Simulation summary

Q: What does r2SCAN+U give for CuHfF6 [C2/m]?
A: The magnetization M is 0.00 μB/atom.

Q: What does r2SCAN+U give for ZnV3O8 [Iba2] (remark: the magnetic order is undecided)?
A: The magnetization M is 0.08 μB/atom.